First-principles data

Within transition-state theory on r2SCAN+rVV10, the reaction O-H* + HfCl4 → O-HfCl3* + HCl at a full inhibitor layer of tris(dimethylamino)(methyl)silane (bound by SiMe(NMe2)3 + H* → SiC5H15N2* + C2H7N; 1.4 per nm²), less one molecule per cell, on amorphous SiO2 with 4.1 OH per nm² (1.45 nm² cell, gas at 10 Pa) (remark: not checked against measurements; one patch of a glass that a learned potential made; the slab has a lower form; with estimated vibrations) is found to have a k_B T² d ln k/dT for the reaction from the adsorbed state at 250 °C of 0.59 eV, a log10 of the prefactor of the reaction from the adsorbed state in s⁻¹ at 250 °C of 13.1, a log10 k_fwd (k_fwd in s⁻¹, adsorbed reactant) at 250 °C of 7.4, a decadic logarithm of the reverse reaction rate constant, k in s⁻¹, at 250 °C of 9.9, an E_a for desorption of the gaseous product (Arrhenius, 250 °C) of 0.44 eV and a log₁₀ of the Arrhenius prefactor for desorption of the gaseous reaction product, in s⁻¹, at 250 °C of 15.6.